compound	space group	theory	remark	result
KSrGeNbO6	P63/mmc	r2SCAN meta-GGA	-	cell volume per atom 12.3 Å^3/atom
orthorhombic GaNb6C4	Cmcm, #63	r2SCAN meta-GGA	-	density 7.85 g cm⁻³; formation energy with respect to competing phases 17 meV/atom; cohesive energy 7.18 eV atom⁻¹; density of states at the Fermi level 0.35 per eV per atom
tetragonal Si2CO6	I4_1/amd, #141	r2SCAN meta-GGA	-	magnetization M 0.00 μ_B/atom
cubic NiAgKF6	F-43m, #216	r2SCAN+U	-	bulk elastic modulus 87 GPa
orthorhombic MnNdAsTe	Pmmn, #59	HSE06 hybrid DFT	4f levels left out	computed direct gap Eg^dir 0.62 eV; computed band-gap energy (incl. SOC) 0.47 eV
orthorhombic In2Ge2Te5	Imm2, #44	r2SCAN+rVV10	-	computed direct gap Eg^dir 0.68 eV
monoclinic Sn2CaSe4F2	C2/m, #12	r2SCAN meta-GGA	-	computed direct gap Eg^dir 1.59 eV
rhombohedral ordered Na0.5Li0.5Sn	R-3m, #166	r2SCAN meta-GGA	-	cell volume per atom 26.2 Å^3/atom